Computed values

Within LAK on r2SCAN geometries, an O atom (bonded to 1 Ga and 2 Zn; 3.87 Å from the defect) at interstitial H (charge +1; as a hydroxyl; nearest metals Zn at 2.4 Å, Zn at 2.5 Å, Zn at 2.5 Å, In at 2.7 Å and Ga at 2.9 Å) in a-InGaZnO4 (remark: such values missed their lab check; a learned potential made the glass) is found to have a ¹⁷O C_Q of 5.00 MHz. The reaction O-[C5H13O2Si]* + HfCl4 → O-HfCl3* + [C5H13O2Si]Cl at a full inhibitor layer of trimethoxy(propyl)silane (bound by Si(nPr)(OMe)3 + H* → SiC5H13O2* + CH4O; 2.8 per nm²) on amorphous SiO2 with 4.1 OH per nm² (1.45 nm² cell, gas at 10 Pa) was studied in transition-state theory on ωB97M-V//r2SCAN+rVV10 (remark: not checked against measurements; one patch of a glass that a learned potential made; the slab has a lower form; with estimated vibrations), where its log10 of the net rate per site in s⁻¹ at 150 °C, ignoring competing reactions equals -19.8, its log10 of the net rate per site in s⁻¹ at 250 °C, ignoring competing reactions equals -16.4 and its log10 of the net rate per site in s⁻¹ at 350 °C, ignoring competing reactions equals -14.1. The reaction HfBr2* + 2 F* → Hf vacancy + HfF2Br2(g) at a top Hf atom (originally bonded to 5 F and 1 O) on amorphous HfO2 with 6.7 F per nm² (1.19 nm² cell) was studied in HSE06-D3(BJ)//r2SCAN+rVV10 (remark: not checked against measurements; a state may be metastable; one patch of a glass that a learned potential made; the surface is metastable, as it has a lower form), where its ΔE_des of the etch product equals 4.14 eV.